Task: estimate the r2SCAN+rVV10 result for Na2USe4 (Cmmm, No. 65).
Answer: Na-site Vzz 0.34 ×10²¹ V/m², EFG asymmetry parameter η at the Na site 0.38, magnitude of the Na quadrupole coupling constant 0.862 MHz and highest nuclear quadrupole resonance frequency of sodium 0.442 MHz

Task: estimate the r²SCAN result for NbVFe2 (P4/mmm, No. 123).
Answer: reflectance (λ = 450 nm) 53 %, reflectance (λ = 550 nm) 52 %, reflectance (λ = 633 nm) 56 % and reflectance (λ = 650 nm) 57 %